First-principles data

We ran r2SCAN on TiNb14Al in P4/mmm and found that its lattice constant a is 6.601 Å and its lattice constant c is 6.552 Å.